gas-phase reaction Al(CH3)ClF → Al(CH3)Cl + F / optB88-vdW//PBE0-D3(BJ) (remark: not checked against measurements) / reaction enthalpy at 298 K 655.4 kJ/mol
homogeneous gas-phase ligand-transfer reaction RuOF₄ + SiH₃N(CH₃)₂ → RuO(N(CH₃)₂)F₃ + SiH₃F / CCSD(T)//ωB97X-D3(BJ) (remark: not checked against measurements) / reaction enthalpy at 298 K -208.5 kJ/mol
gas-phase reaction cyclo[CH2CH2CH2CH2CH2CH2CHCH] → cyclo[CH2CH2CH2CHCH2CH2CHCH] + H / r²SCAN+rVV10//PBE0-D3(BJ) (remark: not checked against measurements) / reaction enthalpy at 298 K 359.7 kJ/mol
gas-phase reaction cymene → cyclo[C(C(CH2)(CH3))CHCHC(CH3)CHCH] + H2, cymene: p-cymene / CCSD(T)//PBE0-D3(BJ) (remark: not checked against measurements) / reaction enthalpy at 298 K 114.9 kJ/mol
gas-phase reaction Si(CH3)3(OCH3) + Si(OH)(CH3)(OSiH3)2 → Si(CH3)(OSiH3)2(OSi(CH3)3) + CH3OH, second reactant: a molecular model of a silanol beside a methyl; surface modeled: a low-k organosilicate / PBE0-D3(BJ)//ωB97X-D3(BJ) (remark: not checked against measurements) / reaction enthalpy at 298 K -28.2 kJ/mol
the gas-phase insertion MoO2Br2 + SiCl2 → MoO2(SiBrCl2)Br / CCSD(T)//ωB97X-D3(BJ) (remark: the same calculation in ωB97M-V missed its lab check on transition metals' reaction enthalpies; a species has a lower, rearranged form) / reaction enthalpy at 298 K -107.2 kJ/mol
gas-phase reaction RuCpEt(CO)2 + H2O → RuCp(OH)(CO)2 + C2H6 / PBE0-D3(BJ) (remark: not checked against measurements) / reaction enthalpy at 298 K 27.3 kJ/mol / reaction entropy at 298 K and 1 bar 10 J/(mol K)
gas-phase reaction TiMe4 + H2S → TiMe3(SH) + CH4 / PBE0-D3(BJ) (remark: not checked against measurements) / reaction enthalpy at 298 K -135.8 kJ/mol / reaction entropy at 298 K and 1 bar 19 J/(mol K)
ligand-exchange pathway from WOF₄ + AlCl₃ to WOClF₃ + AlCl₂F in the gas phase / CCSD(T)//ωB97X-D3(BJ) (remark: not checked against measurements) / reaction enthalpy at 298 K -2.6 kJ/mol
gas-phase reaction Ge(OiPr)4 + H2S → Ge(OiPr)3(SH) + iPrOH / ωB97M-V//PBE0-D3(BJ) (remark: not checked against measurements) / reaction enthalpy at 298 K 2.1 kJ/mol / Gibbs energy of reaction at 298 K and 1 bar -12 kJ/mol / Gibbs energy of reaction at 500 K and 1 bar -23 kJ/mol / Gibbs energy of reaction at 700 K and 1 bar -35 kJ/mol
the gas-phase reaction MoOF4 + cyclo[NHSiH2NHSiH2] → MoO(cyclo[NSiH2NHSiH2])F3 + HF, second reactant: a molecular model of a silazane ring of two Si; surface modeled: silicon nitride / ωB97M-V//ωB97X-D3(BJ) (remark: not checked against measurements; a structure keeps a stray imaginary mode) / reaction enthalpy at 298 K 22.4 kJ/mol / Gibbs energy of reaction at 100 °C and 1 bar 27.9 kJ/mol / Gibbs energy of reaction at 200 °C and 1 bar 30.2 kJ/mol / Gibbs energy of reaction at 300 °C and 1 bar 32.5 kJ/mol / Gibbs energy of reaction at 400 °C and 1 bar 34.9 kJ/mol
the gas-phase reaction Zn(C2H5)Cl → ZnHCl + C2H4 / r²SCAN+rVV10//PBE0-D3(BJ) (remark: not checked against measurements) / reaction enthalpy at 298 K 115.1 kJ/mol
the gas-phase reaction Al(CH3CH(CH3)O)(N(CH3)2)2 → Al(N(CH3)2)2 + CH3CH(CH3)O / RPBE//PBE0-D3(BJ) (remark: not checked against measurements) / reaction enthalpy at 298 K 404.8 kJ/mol
gas-phase reaction between TaI₅ and SiH₂ yielding the insertion product Ta(SiH₂I)I₄ / CCSD(T)//ωB97X-D3(BJ) (remark: the same calculation in ωB97M-V missed its lab check on transition metals' reaction enthalpies; the bond is only partly broken in the product) / reaction enthalpy at 298 K -228.1 kJ/mol
gas-phase reaction SiMe3Et → SiHMe3 + C2H4 / ωB97M(2)//PBE0-D3(BJ) (remark: not checked against measurements) / reaction enthalpy at 298 K 128.9 kJ/mol
the gas-phase reaction WF6 + SiH4 → WHF5 + SiH3F / ωB97M-V//PBE0-D3(BJ) (remark: not checked against measurements) / reaction enthalpy at 298 K 42.2 kJ/mol / Gibbs energy of reaction at 298 K and 1 bar 31 kJ/mol / Gibbs energy of reaction at 500 K and 1 bar 24 kJ/mol / Gibbs energy of reaction at 700 K and 1 bar 18 kJ/mol
gas-phase reaction Si(NMe2)3(OEt) → Si(NMe2)3(OH) + C2H4 / ωB97M-V//PBE0-D3(BJ) (remark: not checked against measurements) / reaction enthalpy at 298 K 60.8 kJ/mol / Gibbs energy of reaction at 298 K and 1 bar 10 kJ/mol / Gibbs energy of reaction at 500 K and 1 bar -26 kJ/mol / Gibbs energy of reaction at 700 K and 1 bar -63 kJ/mol
gas-phase reaction HfCpCl3 + SiH3OH → Hf(OSiH3)Cl3 + CpH, second reactant: a molecular model of a lone silanol, in its smallest model; surface modeled: silica / PBE0-D3(BJ)//ωB97X-D3(BJ) (remark: not checked against measurements) / reaction enthalpy at 298 K 9.1 kJ/mol
gas-phase abstraction Al(N(CH3)2)3 + OH → Al(CH3NCH2)(N(CH3)2)2 + H2O / PBE0-D3(BJ)//ωB97X-D3(BJ) / reaction enthalpy at 298 K -113.8 kJ/mol
gas-phase reaction Ru(EtCp)(dmpd) + H2O → Ru(EtCp)(OH) + Hdmpd, dmpd: 2,4-dimethylpentadienyl / PBE0-D3(BJ) (remark: not checked against measurements) / reaction enthalpy at 298 K 189.6 kJ/mol / reaction entropy at 298 K and 1 bar 82 J/(mol K)
the gas-phase addition MoO2I2 + SiH4 → Mo(SiH3O)(OH)I2 / CCSD(T)//ωB97X-D3(BJ) (remark: not checked against measurements) / reaction enthalpy at 298 K -51.4 kJ/mol
gas-phase reaction Si2H6 → SiH3SiH + H2 / CCSD(T)//PBE0-D3(BJ) (remark: not checked against measurements) / reaction enthalpy at 298 K 232.9 kJ/mol
the gas-phase abstraction MoOF4 + CH3 → MoOF3 + CH3F / PBE0-D3(BJ)//ωB97X-D3(BJ) (remark: the same calculation in ωB97M-V missed its lab check on transition metals' reaction enthalpies) / reaction enthalpy at 298 K -33.3 kJ/mol
homogeneous gas reaction in which Ru(CO)₃ oxidatively adds SiH₂Cl₂ to afford RuH(SiHCl₂)(CO)₃ / PW6B95-D3(BJ)//ωB97X-D3(BJ) (remark: the same calculation in ωB97M-V missed its lab check on transition metals' reaction enthalpies) / reaction enthalpy at 298 K -177.9 kJ/mol
gas-phase reaction Rh(Me-amd)(cod) + NH3 → Rh(NH2)(cod) + HMe-amd, Me-amd: N,N'-dimethylacetamidinato, cod: 1,5-cyclooctadiene / ωB97M(2)//PBE0-D3(BJ) (remark: not checked against measurements) / reaction enthalpy at 298 K 152.3 kJ/mol
gas-phase reaction In(OiPr)3 + NH3 → In(NH2)(OiPr)2 + iPrOH / PBE0-D3(BJ) (remark: not checked against measurements) / reaction enthalpy at 298 K 23.6 kJ/mol / reaction entropy at 298 K and 1 bar 55 J/(mol K)
gas-phase reaction VH4 + H2O → VH3(OH) + H2 / CCSD(T)//PBE0-D3(BJ) (remark: not checked against measurements; a large T1 diagnostic) / reaction enthalpy at 298 K -183.2 kJ/mol
gas-phase reaction BCl2(NEt2) → BHCl2 + EtN=CHMe / ωB97M(2)//PBE0-D3(BJ) (remark: not checked against measurements) / reaction enthalpy at 298 K 214.1 kJ/mol
the gas-phase ligand exchange AlF3 + Al(CH3)2Cl → AlClF2 + Al(CH3)2F / r²SCAN-D4//ωB97X-D3(BJ) (remark: not checked against measurements) / reaction enthalpy at 298 K -0.6 kJ/mol
the gas-phase protolysis TiCpCl3 + CH3OH → Ti(CH3O)CpCl2 + HCl / ωB97M-V//ωB97X-D3(BJ) (remark: this method missed its lab check on transition metals' reaction enthalpies) / reaction enthalpy at 298 K -1.2 kJ/mol / Gibbs energy of reaction at 100 °C and 1 bar 8.5 kJ/mol / Gibbs energy of reaction at 200 °C and 1 bar 11.5 kJ/mol / Gibbs energy of reaction at 300 °C and 1 bar 14.5 kJ/mol / Gibbs energy of reaction at 400 °C and 1 bar 17.5 kJ/mol
gas-phase reaction SiH3(NSi2H6) + H2O → SiH2(NSi2H6)(OH) + H2, NSi2H6: disilylamido / ωB97M-V//PBE0-D3(BJ) / reaction enthalpy at 298 K -95.0 kJ/mol / Gibbs energy of reaction at 298 K and 1 bar -88 kJ/mol / Gibbs energy of reaction at 500 K and 1 bar -84 kJ/mol / Gibbs energy of reaction at 700 K and 1 bar -81 kJ/mol
the gas-phase abstraction MoH2Cp2 + CH3 → MoHCp2 + CH4 / r²SCAN-D4//ωB97X-D3(BJ) (remark: the same calculation in ωB97M-V missed its lab check on transition metals' reaction enthalpies) / reaction enthalpy at 298 K -139.5 kJ/mol